DFT results

[r²SCAN+rVV10 and r²SCAN] beta-CuAlCl4 (remark: signs depend on the cell's orientation): piezoelectric coefficient e15 = -0.08 C/m², piezoelectric coefficient e24 = -0.07 C/m², piezoelectric coefficient e31 = -0.08 C/m², piezoelectric coefficient e32 = -0.12 C/m², piezoelectric coefficient e33 = 0.18 C/m²
[r²SCAN+rVV10 and r²SCAN] AlSe in P-6m2 (remark: signs depend on the cell's orientation): piezoelectric coefficient e22 = 0.10 C/m²
[DFT-r2SCAN] Ag2MgSiSe3S in Cm, monoclinic (remark: signs depend on the cell's orientation): piezoelectric coefficient e31 = -0.27 C/m², piezoelectric coefficient e32 = 0.32 C/m², piezoelectric coefficient e33 = 0.04 C/m², piezoelectric coefficient e35 = 0.01 C/m²
[r²SCAN+rVV10 and r²SCAN] BaLa2Se4 in I-42d, tetragonal (remark: signs depend on the cell's orientation): piezoelectric coefficient e14 = -0.32 C/m², piezoelectric coefficient e36 = -0.25 C/m²
[DFT-r2SCAN] La3Ga3Al2SnO14 in P321, trigonal (remark: signs depend on the cell's orientation): piezoelectric coefficient e11 = -0.33 C/m², piezoelectric coefficient e14 = 0.20 C/m²
[r²SCAN+U and HSE06] SrCoRhO6 in P1, triclinic (remark: signs depend on the cell's orientation): piezoelectric coefficient e31 = 0.21 C/m², piezoelectric coefficient e32 = -0.17 C/m², piezoelectric coefficient e33 = 0.07 C/m², piezoelectric coefficient e34 = 0.02 C/m², piezoelectric coefficient e35 = 0.00 C/m², piezoelectric coefficient e36 = -0.08 C/m²
[DFT-r2SCAN] Zn2PtO4 in P4_322, tetragonal (remark: signs depend on the cell's orientation): piezoelectric coefficient e14 = 0.02 C/m²
[DFT-r2SCAN] Al5As3Se3 in Pmm2 (remark: signs depend on the cell's orientation): piezoelectric coefficient e15 = -0.13 C/m², piezoelectric coefficient e24 = -0.17 C/m², piezoelectric coefficient e31 = -0.06 C/m², piezoelectric coefficient e32 = -0.05 C/m², piezoelectric coefficient e33 = -0.01 C/m²
[r²SCAN+rVV10 and r²SCAN] SeS2 in C2, monoclinic (remark: signs depend on the cell's orientation): piezoelectric coefficient e14 = 0.01 C/m², piezoelectric coefficient e16 = -0.05 C/m², piezoelectric coefficient e21 = -0.03 C/m², piezoelectric coefficient e22 = -0.09 C/m², piezoelectric coefficient e23 = -0.08 C/m², piezoelectric coefficient e25 = -0.02 C/m²
[DFT-r2SCAN] MgCd2S3 in Imm2, orthorhombic (remark: signs depend on the cell's orientation): piezoelectric coefficient e15 = -0.29 C/m², piezoelectric coefficient e24 = 0.30 C/m², piezoelectric coefficient e31 = -0.31 C/m², piezoelectric coefficient e32 = 0.30 C/m², piezoelectric coefficient e33 = 0.01 C/m²
[r²SCAN+U and HSE06] MgCrP2O7 in C2 (remark: signs depend on the cell's orientation): piezoelectric coefficient e34 = 0.82 C/m², piezoelectric coefficient e36 = -0.07 C/m²
[r²SCAN+rVV10 and r²SCAN] BN in P-6m2, hexagonal (remark: signs depend on the cell's orientation): piezoelectric coefficient e22 = 0.35 C/m²
[r²SCAN+rVV10 and r²SCAN] ZnInAlTeSe3 in P1, triclinic (remark: signs depend on the cell's orientation): piezoelectric coefficient e31 = 0.01 C/m², piezoelectric coefficient e32 = 0.01 C/m², piezoelectric coefficient e33 = 0.02 C/m², piezoelectric coefficient e34 = -0.01 C/m², piezoelectric coefficient e35 = -0.02 C/m², piezoelectric coefficient e36 = 0.16 C/m²
[r²SCAN+U and HSE06] MnScO3 in P6_3cm, hexagonal (remark: signs depend on the cell's orientation): piezoelectric coefficient e15 = 0.33 C/m², piezoelectric coefficient e31 = 0.13 C/m², piezoelectric coefficient e33 = -0.04 C/m²
[r²SCAN+U and HSE06] Ni2ZrSnO6 in R3, rhombohedral (remark: signs depend on the cell's orientation): piezoelectric coefficient e11 = -0.14 C/m², piezoelectric coefficient e14 = -0.08 C/m², piezoelectric coefficient e15 = 0.52 C/m², piezoelectric coefficient e22 = 0.33 C/m², piezoelectric coefficient e31 = -0.12 C/m², piezoelectric coefficient e33 = -0.68 C/m²
[DFT-r2SCAN] KMgBO3 in P213 (remark: signs depend on the cell's orientation): piezoelectric coefficient e14 = 0.09 C/m²
[DFT-r2SCAN] BiMg2SbO6 in R3, rhombohedral (remark: signs depend on the cell's orientation): piezoelectric coefficient e11 = -0.18 C/m², piezoelectric coefficient e14 = 0.15 C/m², piezoelectric coefficient e15 = -0.32 C/m², piezoelectric coefficient e22 = -0.20 C/m², piezoelectric coefficient e31 = 0.54 C/m², piezoelectric coefficient e33 = 0.01 C/m²
[r²SCAN+rVV10 and r²SCAN] MgCdTeSe in Cc, monoclinic (remark: signs depend on the cell's orientation): piezoelectric coefficient e31 = 0.16 C/m², piezoelectric coefficient e32 = -0.16 C/m², piezoelectric coefficient e33 = 0.00 C/m², piezoelectric coefficient e35 = 0.01 C/m²
[DFT-r2SCAN] Pb4Zr3TiO12 in P1, triclinic (remark: signs depend on the cell's orientation): piezoelectric coefficient e11 = 1.25 C/m², piezoelectric coefficient e12 = -0.09 C/m², piezoelectric coefficient e13 = -0.27 C/m², piezoelectric coefficient e14 = 0.83 C/m², piezoelectric coefficient e15 = -5.77 C/m², piezoelectric coefficient e16 = 5.88 C/m²
[r²SCAN+rVV10 and r²SCAN] BaSnS2 in Pm (remark: signs depend on the cell's orientation): piezoelectric coefficient e11 = 0.40 C/m², piezoelectric coefficient e12 = -0.08 C/m², piezoelectric coefficient e13 = -0.11 C/m², piezoelectric coefficient e15 = -0.10 C/m², piezoelectric coefficient e24 = -0.30 C/m², piezoelectric coefficient e26 = 0.31 C/m²
[DFT-r2SCAN] ScTaIr2Sb2 in Pmn21 (remark: signs depend on the cell's orientation): piezoelectric coefficient e15 = 0.32 C/m², piezoelectric coefficient e24 = -0.31 C/m², piezoelectric coefficient e31 = 0.37 C/m², piezoelectric coefficient e32 = -0.27 C/m², piezoelectric coefficient e33 = 0.08 C/m²
[DFT-r2SCAN] Ca2Mg2GeSi in P4mm (remark: signs depend on the cell's orientation): piezoelectric coefficient e15 = 0.00 C/m², piezoelectric coefficient e31 = 0.00 C/m², piezoelectric coefficient e33 = 0.02 C/m²
[DFT-r2SCAN] Li6PS5I in Cc (remark: signs depend on the cell's orientation): piezoelectric coefficient e31 = 0.06 C/m², piezoelectric coefficient e32 = 0.17 C/m², piezoelectric coefficient e33 = -0.27 C/m², piezoelectric coefficient e35 = -0.08 C/m²
[r²SCAN+U and HSE06] CoIn2GeO6 in R3 (remark: signs depend on the cell's orientation): piezoelectric coefficient e11 = -0.13 C/m², piezoelectric coefficient e14 = 0.12 C/m², piezoelectric coefficient e15 = -0.24 C/m², piezoelectric coefficient e22 = 0.06 C/m², piezoelectric coefficient e31 = -0.85 C/m², piezoelectric coefficient e33 = -1.94 C/m²
[r²SCAN+rVV10 and r²SCAN] AsTeSe2 in P1 (remark: signs depend on the cell's orientation): piezoelectric coefficient e31 = -0.01 C/m², piezoelectric coefficient e32 = -0.09 C/m², piezoelectric coefficient e33 = -0.04 C/m², piezoelectric coefficient e34 = -0.07 C/m², piezoelectric coefficient e35 = -0.08 C/m², piezoelectric coefficient e36 = -0.04 C/m²
[r²SCAN+rVV10 and r²SCAN] C4H4Li2O6 in Cc, monoclinic (remark: signs depend on the cell's orientation): piezoelectric coefficient e31 = -0.02 C/m², piezoelectric coefficient e32 = 0.03 C/m², piezoelectric coefficient e33 = 0.02 C/m², piezoelectric coefficient e35 = -0.14 C/m²
[DFT-r2SCAN] La2Ag2O2SeS in P4mm, tetragonal (remark: signs depend on the cell's orientation): piezoelectric coefficient e15 = 0.20 C/m², piezoelectric coefficient e31 = 0.06 C/m², piezoelectric coefficient e33 = 0.06 C/m²
[DFT-r2SCAN] NaZnSiO3(OH) in P2_12_12_1, orthorhombic (remark: signs depend on the cell's orientation): piezoelectric coefficient e14 = 0.06 C/m², piezoelectric coefficient e25 = 0.23 C/m², piezoelectric coefficient e36 = 0.05 C/m²
[r²SCAN and PBEsol+U] Cu4FeGe2S7 in C2, monoclinic (remark: signs depend on the cell's orientation): piezoelectric coefficient e34 = 0.04 C/m², piezoelectric coefficient e36 = 0.03 C/m²
[DFT-r2SCAN] laffittite (AgHgAsS3) (remark: signs depend on the cell's orientation): piezoelectric coefficient e31 = -0.18 C/m², piezoelectric coefficient e32 = 0.15 C/m², piezoelectric coefficient e33 = -0.30 C/m², piezoelectric coefficient e35 = 0.36 C/m²
[DFT-r2SCAN] MgZnO2 in I-42d (remark: signs depend on the cell's orientation): piezoelectric coefficient e14 = 0.79 C/m², piezoelectric coefficient e36 = 0.77 C/m²
[r²SCAN+rVV10 and r²SCAN] Cd2Zn2Te3Se in C2, monoclinic (remark: signs depend on the cell's orientation): piezoelectric coefficient e34 = 0.04 C/m², piezoelectric coefficient e36 = 0.04 C/m²